DFT results

rev-vdW-DF2 predicts that the reaction Ti(C6H6)2(g) + 3/2 [AlCl3]2(g) + 9/2 H2(g) → Al3Ti(s) + 2 C6H6(g) + 9 HCl(g) (remark: this method missed its lab check, putting depositions too far uphill) has an electronic reaction energy ΔE_r of 9.41 eV, a thermodynamic driving force as ΔG of reaction at 200 °C, each gas at 1 bar of 6.63 eV, a thermodynamic driving force as ΔG of reaction at 300 °C, each gas at 1 bar of 6.05 eV and a thermodynamic driving force as ΔG of reaction at 400 °C, each gas at 1 bar of 5.49 eV. r2SCAN+rVV10//rev-vdW-DF2 gives the deposition of RuAl6(s) from Ru(CO)5(g) and 6 Al(CH3)3(g), releasing 5 CO(g) and 18 CH3(g) (remark: this method missed its lab check, putting depositions too far uphill) an electronic reaction energy ΔE_r of 30.40 eV, a thermodynamic driving force as ΔG of reaction at 200 °C, each gas at 1 bar of 18.56 eV, a thermodynamic driving force as ΔG of reaction at 300 °C, each gas at 1 bar of 16.46 eV and a thermodynamic driving force as ΔG of reaction at 400 °C, each gas at 1 bar of 14.39 eV. RPBE//rev-vdW-DF2 gives the 1:2:4 reaction of gaseous Mo(C6H6)2, SiCl4 and H2 yielding one formula unit of solid MoSi2 plus 2 C6H6(g) and 8 HCl(g) (remark: this method missed its lab check, putting depositions too far uphill) an electronic reaction energy ΔE_r of 2.25 eV, a thermodynamic driving force as ΔG of reaction at 200 °C, each gas at 1 bar of -0.06 eV, a thermodynamic driving force as ΔG of reaction at 300 °C, each gas at 1 bar of -0.55 eV and a thermodynamic driving force as ΔG of reaction at 400 °C, each gas at 1 bar of -1.03 eV. RPBE//rev-vdW-DF2 predicts that the reaction Ru(C6H6)(chd)(g) + SiCl4(g) + H2(g) → RuSi(s) + 2 C6H6(g) + 4 HCl(g) (chd: 1,3-cyclohexadiene) (remark: this method missed its lab check, putting depositions too far uphill) has an electronic reaction energy ΔE_r of 0.21 eV, a thermodynamic driving force as ΔG of reaction at 200 °C, each gas at 1 bar of -2.12 eV, a thermodynamic driving force as ΔG of reaction at 300 °C, each gas at 1 bar of -2.56 eV and a thermodynamic driving force as ΔG of reaction at 400 °C, each gas at 1 bar of -2.99 eV. rev-vdW-DF2 predicts that the reaction Ir(acac)(CO)2(g) + AlH(CH3)2(g) → IrAl(s) + CH3C(O)CHCCH2(g) + 1/3 CH3CCH(g) + 3 CO(g) + 10/3 H2(g) (acac: acetylacetonate) (remark: this method missed its lab check, putting depositions too far uphill) has an electronic reaction energy ΔE_r of 3.76 eV, a thermodynamic driving force as ΔG of reaction at 200 °C, each gas at 1 bar of -0.51 eV, a thermodynamic driving force as ΔG of reaction at 300 °C, each gas at 1 bar of -1.25 eV and a thermodynamic driving force as ΔG of reaction at 400 °C, each gas at 1 bar of -1.99 eV. RPBE//rev-vdW-DF2 gives the reaction Ru(CH2CHCHCH2)(PhEt)(g) + 24 O3(g) → Ru(s) + 12 CO2(g) + 8 H2(g) + 24 O2(g) (PhEt: ethylbenzene) (remark: this method missed its lab check, putting depositions too far uphill) an electronic reaction energy ΔE_r of -82.58 eV, a thermodynamic driving force as ΔG of reaction at 200 °C, each gas at 1 bar of -95.85 eV, a thermodynamic driving force as ΔG of reaction at 300 °C, each gas at 1 bar of -98.41 eV and a thermodynamic driving force as ΔG of reaction at 400 °C, each gas at 1 bar of -100.95 eV. rev-vdW-DF2 gives the reaction TiF4(g) + 5/2 [AlI3]2(g) + 7/2 H2(g) → TiAl(s) + 4 AlFI2(g) + 7 HI(g) (remark: this method missed its lab check, putting depositions too far uphill) an electronic reaction energy ΔE_r of 8.82 eV, a thermodynamic driving force as ΔG of reaction at 200 °C, each gas at 1 bar of 5.32 eV, a thermodynamic driving force as ΔG of reaction at 300 °C, each gas at 1 bar of 4.67 eV and a thermodynamic driving force as ΔG of reaction at 400 °C, each gas at 1 bar of 4.03 eV. RPBE//rev-vdW-DF2 predicts that IrH(PF3)4(g) + 1/8 (CH3)3CNH2(g) = Ir(s) + 4 PF3(g) + 1/2 CH4(g) + 1/8 NH3(g) (remark: this method missed its lab check, putting depositions too far uphill) has an electronic reaction energy ΔE_r of 1.31 eV, a thermodynamic driving force as ΔG of reaction at 200 °C, each gas at 1 bar of -1.56 eV, a thermodynamic driving force as ΔG of reaction at 300 °C, each gas at 1 bar of -2.10 eV and a thermodynamic driving force as ΔG of reaction at 400 °C, each gas at 1 bar of -2.64 eV. optB88-vdW//rev-vdW-DF2 predicts that the reaction 3 [Al(N(CH3)2)3]2(g) + 4 Ti(CH3)Cl3(g) → TiAl2(s) + 4 Al(N(CH3)2)2(CH3)(g) + 3 TiCl4(g) + 10 CH3NCH2(g) + 5 H2(g) (remark: this method missed its lab check, putting depositions too far uphill) has an electronic reaction energy ΔE_r of 19.47 eV, a thermodynamic driving force as ΔG of reaction at 200 °C, each gas at 1 bar of 5.95 eV, a thermodynamic driving force as ΔG of reaction at 300 °C, each gas at 1 bar of 3.53 eV and a thermodynamic driving force as ΔG of reaction at 400 °C, each gas at 1 bar of 1.11 eV. r2SCAN+rVV10//rev-vdW-DF2 predicts that the reaction 2/3 Al(CH3)3(g) + MoO2Cl2(g) → Mo(s) + 2/3 AlCl3(g) + 2 CO(g) + 3 H2(g) (remark: this method missed its lab check, putting depositions too far uphill) has an electronic reaction energy ΔE_r of 2.93 eV, a thermodynamic driving force as ΔG of reaction at 200 °C, each gas at 1 bar of 0.07 eV, a thermodynamic driving force as ΔG of reaction at 300 °C, each gas at 1 bar of -0.40 eV and a thermodynamic driving force as ΔG of reaction at 400 °C, each gas at 1 bar of -0.88 eV. rev-vdW-DF2 predicts that the reaction Rh(CH2CHCHCH2)Cp(g) + 18 H2O(g) → Rh(s) + 9 CO2(g) + 47/2 H2(g) (remark: this method missed its lab check, putting depositions too far uphill) has an electronic reaction energy ΔE_r of 6.95 eV, a thermodynamic driving force as ΔG of reaction at 200 °C, each gas at 1 bar of -3.85 eV, a thermodynamic driving force as ΔG of reaction at 300 °C, each gas at 1 bar of -5.25 eV and a thermodynamic driving force as ΔG of reaction at 400 °C, each gas at 1 bar of -6.72 eV. r2SCAN+rVV10//rev-vdW-DF2 gives the reaction NiCp(NO)(g) + 2 SiH3N(CH3)2(g) → NiSi2(s) + CpH(g) + 2 CH3NCH2(g) + H2(g) + NH3(g) + H2O(g) (remark: this method missed its lab check, putting depositions too far uphill) an electronic reaction energy ΔE_r of -1.79 eV, a thermodynamic driving force as ΔG of reaction at 200 °C, each gas at 1 bar of -3.64 eV, a thermodynamic driving force as ΔG of reaction at 300 °C, each gas at 1 bar of -4.04 eV and a thermodynamic driving force as ΔG of reaction at 400 °C, each gas at 1 bar of -4.43 eV.